crystal & symmetry & method & result \\
\hline
Y4Ni2Ge4Bi & C2/m & r2SCAN meta-GGA & Y 4d partial density of states at the Fermi level per eV per Y atom 0.40; Ni 3d partial density of states at the Fermi level per eV per Ni atom 0.48; Ge 4s partial density of states at the Fermi level per eV per Ge atom 0.015; Ge 4p partial density of states at the Fermi level per eV per Ge atom 0.22; Bi 6s partial density of states at the Fermi level per eV per Bi atom 0.070; Bi 6p partial density of states at the Fermi level per eV per Bi atom 0.14 \\
ScV2Ga4 & I4/mmm & r2SCAN meta-GGA & Sc 3d partial density of states at the Fermi level per eV per Sc atom 0.90; V 3d partial density of states at the Fermi level per eV per V atom 0.62; Ga 4s partial density of states at the Fermi level per eV per Ga atom 0.020; Ga 4p partial density of states at the Fermi level per eV per Ga atom 0.15 \\
CrMn3N & Pmn2_1 & r2SCAN meta-GGA & Cr 3d partial density of states at the Fermi level per eV per Cr atom 0.61; Mn 3d partial density of states at the Fermi level per eV per Mn atom 0.52; N 2p partial density of states at the Fermi level per eV per N atom 0.078 \\
Ti3NbC2P2 & P3m1 & r2SCAN meta-GGA & Ti 3d partial density of states at the Fermi level per eV per Ti atom 0.61; Nb 4d partial density of states at the Fermi level per eV per Nb atom 0.71; C 2p partial density of states at the Fermi level per eV per C atom 0.081; P 3p partial density of states at the Fermi level per eV per P atom 0.16 \\
Pd5Au4In & P4/mmm & r2SCAN meta-GGA & Pd 4d partial density of states at the Fermi level per eV per Pd atom 0.28; Au 5d partial density of states at the Fermi level per eV per Au atom 0.13; In 5s partial density of states at the Fermi level per eV per In atom 0.052; In 5p partial density of states at the Fermi level per eV per In atom 0.27 \\
MgPdCuAu & F-43m & r2SCAN meta-GGA & Pd 4d partial density of states at the Fermi level per eV per Pd atom 0.22; Cu 3d partial density of states at the Fermi level per eV per Cu atom 0.10; Au 5d partial density of states at the Fermi level per eV per Au atom 0.072 \\
Hf3Pd2AuAl3 & P-62m & r2SCAN meta-GGA & Hf 5d partial density of states at the Fermi level per eV per Hf atom 0.79; Pd 4d partial density of states at the Fermi level per eV per Pd atom 0.17; Au 5d partial density of states at the Fermi level per eV per Au atom 0.067; Al 3p partial density of states at the Fermi level per eV per Al atom 0.25 \\
CuZrTe2 & P2_1/m & r²SCAN+rVV10 & Cu 3d partial density of states at the Fermi level per eV per Cu atom 0.051; Zr 4d partial density of states at the Fermi level per eV per Zr atom 1.00; Te 5s partial density of states at the Fermi level per eV per Te atom 0.005; Te 5p partial density of states at the Fermi level per eV per Te atom 0.13 \\
Ba3Al5 & P6_3/mmc & r2SCAN meta-GGA & Ba 5d partial density of states at the Fermi level per eV per Ba atom 0.43; Al 3p partial density of states at the Fermi level per eV per Al atom 0.34 \\
Rh2ZnAl & Fm-3m & r2SCAN meta-GGA & Rh 4d partial density of states at the Fermi level per eV per Rh atom 0.37; Zn 3d partial density of states at the Fermi level per eV per Zn atom 0.014; Al 3p partial density of states at the Fermi level per eV per Al atom 0.14 \\
Mg2Ga5Al2 & P-1 & r2SCAN meta-GGA & Ga 4s partial density of states at the Fermi level per eV per Ga atom 0.085; Ga 4p partial density of states at the Fermi level per eV per Ga atom 0.35; Al 3p partial density of states at the Fermi level per eV per Al atom 0.22 \\
Fe5Ni4Cu & P-1 & r2SCAN meta-GGA & Fe 3d partial density of states at the Fermi level per eV per Fe atom 0.66; Ni 3d partial density of states at the Fermi level per eV per Ni atom 0.48; Cu 3d partial density of states at the Fermi level per eV per Cu atom 0.17 \\